With PET-OMat-S (machine-learned potential), we obtain for NbVIr2 (space group P4/mmm, #123) a ΔEf of -0.52 eV per atom.